{"formula": "Rb3SeTaTe3", "sg": "No. 160", "xc": "PET-OMat-S (machine-learned potential)", "remark": "without LO-TO splitting", "maximum zone-center phonon frequency (no LO-TO splitting) [cm^-1]": 273}